Simulation summary

A silver dopant on an indium site (Ag_In) in bixbyite indium sesquioxide (charge +1, spin 1/2, on the In site with 6 O at a mean 2.18 Å, about Ci symmetry, nucleus: In with 6 O at 2.12 to 2.26 Å, 3.37 Å from the atom with the most spin, mean of 2 alike) was studied in PBEsol on HSE06 geometries (remark: the sign means little, as η is near 1), where its quadrupole coupling eQVzz/h of ¹¹⁵In equals 87.5 MHz.